β-Si3N4(0001) with 6.0 OH and 6.0 NH per nm², C atom (in C10H31N5Ta, which has no bond to the surface; bonded to 3 H and N; one of 10 alike) of reacted Ta(NMe2)5 (turned into C10H31N5Ta (with H from the slab, with no bond to the surface)), coverage 0.67 per nm² | r2SCAN on r2SCAN+rVV10 geometries (remark: the surface is metastable, as it has a lower form; other products may be lower) | Bader atomic charge q(C) in the electronic ground state: 0.34 e | C Bader charge (core-hole state, incl. hole charge): -0.75 e | number of electrons gained by the adsorbate on core-hole formation from Bader analysis, which overestimates the charge transfer: 0.05 | highest minus lowest initial-state C 1s core-level shift (CLS) among like atoms: 0.80 eV
clean m-HfO₂(1̄11), C atom (in C4H10Ga; bonded to 2 H, C and Ga; one of 2 alike) of the adsorbed product of the step GaEt3 → GaEt2* + Et*, θ = 0.76 nm⁻² | r2SCAN on r2SCAN+rVV10 geometries (remark: the product may have lower forms) | Bader atomic charge q(C) in the electronic ground state: -0.35 e | C Bader charge (core-hole state, incl. hole charge): -1.16 e | number of electrons gained by the adsorbate on core-hole formation from Bader analysis, which overestimates the charge transfer: 0.16